Calculated properties

When gaseous Co(NH2)(chd) (name: amido(1,3-cyclohexadiene)cobalt) is calculated with ωB97M-V//ωB97X-D3(BJ) (remark: a ground state's spin is unsure; spin-contaminated), the change in cation energy upon geometry optimization from the neutral structure is -0.65 eV and the energy of the relaxed anion relative to the anion at the neutral geometry is -0.18 eV.
We ran ωB97M-V//ωB97X-D3(BJ) on gaseous RhO(OH)2 (name: dihydroxooxorhodium) (remark: a ground state's spin is unsure) and found that its change in cation energy upon geometry optimization from the neutral structure is -0.12 eV and its energy of the relaxed anion relative to the anion at the neutral geometry is -0.25 eV.
When gaseous SeCl3 (name: selenium trichloride) is calculated with ωB97M-V//ωB97X-D3(BJ), the change in cation energy upon geometry optimization from the neutral structure is -1.54 eV and the energy of the relaxed anion relative to the anion at the neutral geometry is -0.95 eV.
We ran ωB97M-V//ωB97X-D3(BJ) on gaseous AlEt3 (name: triethylaluminium) and found that its change in cation energy upon geometry optimization from the neutral structure is -0.79 eV.